Simulation summary

the aqueous conversion of [Hf(C6H12NO3)(OH)(H2O)2] (capped octahedral, singlet, ligand bound by 3 alcohol O and 1 amine N) to [Hf(C6H13NO3)(OH)2] (octahedral, singlet, ligand bound by 2 alcohol O, 1 alcohol OH and 1 amine N, protonated at coordinated alcohol O), balanced by liquid water; ligand, in any protonation state: triethanolamine
functional: r2SCAN-D4/SMD//B3LYP-D4 with no outer waters
remark: not checked against measurements
standard Gibbs energy change at 25 °C: 2.0 kJ/mol